Simulation summary

We ran PET-OMat-S+D3(BJ) (machine-learned potential) on monoclinic Sc2Sb2S3Te3 (Cm, No. 8) and found that its bulk modulus is 34 GPa.